monoclinic MoO2I2 [C2/c], at 4 GPa by r²SCAN+rVV10 => lattice parameter a 16.41 angstrom, length of lattice vector b 3.845 angstrom, unit cell dimension c 7.364 angstrom, density ρ 5.600 g cm⁻³, average nearest-neighbour interatomic distance 2.140 angstrom, distance from O to its farthest first-shell neighbor 1.864 angstrom
rhombohedral BeHg2ZnTe4 [R3m], +2.4% biaxial strain in the (10-10) plane by mTASK => calculated smallest valence-to-conduction band gap at the same k-point 0.529 eV
tetragonal K2SrLa3Ca6 [I4mm] by r2SCAN meta-GGA => heat of formation 0.14 eV atom⁻¹
ZrGa7 [Fm-3m] by HSE06 hybrid DFT (remark: doubtful) => density of states within about 0.2 eV of the Fermi energy 0.453 states/eV per atom
tetragonal CoNiCu2 [I-4m2] by r²SCAN+SOC => density of states within about 0.2 eV of the Fermi energy 0.905 states/eV per atom, maximum atom-resolved spin moment 1.906 μB, max. abs. orbital moment on a single atom 0.076 μB
tetragonal LiCd2GaS4 [I-42m], +3% biaxial strain in the (001) plane, other dimensions held by DFT (PBEsol) (remark: without LO-TO splitting) => highest Γ-point phonon frequency 319 1/cm
cubic Ba2AlTaO6 (barium aluminum tantalate) [Fm-3m] by DFT-LDA => heat of formation -3.44 eV atom⁻¹
trigonal Sc3N2 [P-3m1], +0.5% biaxial strain in the (0001) plane by HSE06 hybrid DFT => density of states within about 0.2 eV of the Fermi energy 0.261 states/eV per atom, elastic strain energy 0.840 meV per atom, mean in-plane stress σ∥ (positive = tensile) 1.871 GPa